With r2SCAN meta-GGA, we obtain for LiHfPdIn in F-43m a closest Hf–Pd contact distance of 2.80 Å, a closest Li–Hf contact distance of 2.80 Å and a closest Li–In contact distance of 2.80 Å.